Computed values

Crystal; Space group; System; Theory; Remark; Result
ordered Hf0.5Zr0.5O2; Pc, #7; C on the O site, on the O site with 2 Hf + 2 Zr neighbours at a mean 2.19 Å, and after taking an electron on the O site with 2 Hf + 2 Zr neighbours at a mean 2.19 Å, net spin 0 μB at charge +4 and 1 μB at charge +3, in a metastable form at charge +3; HISS; "it has rearranged away from the named sites; the carrier changes its orbital on the way; such barriers missed their lab check, and real ones can be far lower"; nonradiative electron capture barrier in the Marcus approximation, charge state +4 before capture 0.01 eV
wurtzite GaN; P6_3mc, #186; pair made of interstitial F and a Ga monovacancy, net spin 1 μB at charge +1 and 2 μB at charge 0; DD-r²SCAN; "the spin is unsure; may be a broken-symmetry spin state; the same atoms are lower as another defect; other motions may carry the capture; such barriers missed their lab check, and real ones can be far lower"; nonradiative electron capture barrier in the Marcus approximation, charge state +1 before capture 1.10 eV
α-quartz SiO2; -; pair made of an O interstitial and Zr on the Si site, net spin 1 μB at charge -1 and 0 μB at charge -2, in a metastable form at charge -2; HISS; "the carrier changes its orbital on the way; one vibration describes it poorly; such barriers missed their lab check, and real ones can be far lower"; Marcus-theory energy barrier to hole capture, initial charge -2 0.67 eV
3C-SiC; F-43m; interstitial N, net spin 1 μB at charge 0 and 0 μB at charge -1; DFT (r2SCAN); "the carrier changes its orbital on the way; one charge would lose its carrier to a band; from an extrapolated curve; such barriers missed their lab check, and real ones can be far lower"; "nonradiative electron capture barrier in the Marcus approximation, charge state 0 before capture 0.25 eV; Marcus-theory energy barrier to hole capture, initial charge -1 0.27 eV"
monoclinic Ga2O3; -; pair made of interstitial H and a Ga monovacancy, on the Ga site with 4 O neighbours at a mean 1.84 Å, net spin 2 μB at charge 0 and 1 μB at charge -1, in a metastable form at charge 0; HISS; "one charge is never the lowest (negative U); the spin is unsure; such barriers missed their lab check, and real ones can be far lower"; nonradiative electron capture barrier in the Marcus approximation, charge state 0 before capture 0.92 eV
o-HfO2; Pca2_1, #29; C on the O site, on the O site with 4 Hf neighbours at a mean 2.18 Å, net spin 0 μB at charge +6 and 1 μB at charge +5, in a metastable form at charge +6; DFT (r2SCAN); "it has rearranged away from the named sites; one charge is never the lowest (negative U); an unsure charge correction; the carrier changes its orbital on the way; a lower structure may be missing; such barriers missed their lab check, and real ones can be far lower"; Marcus-theory energy barrier to hole capture, initial charge +5 0.09 eV
C-type Y2O3; -; Zn on the Y site, on the Y site with 6 O neighbours at a mean 2.28 Å, net spin 1 μB at charge 0 and 0 μB at charge -1; hybrid DFT (HSE06); "the same atoms are lower as another defect; the carrier changes its orbital on the way; the host also self-traps holes; such barriers missed their lab check, and real ones can be far lower"; Marcus-theory energy barrier to hole capture, initial charge -1 0.00 eV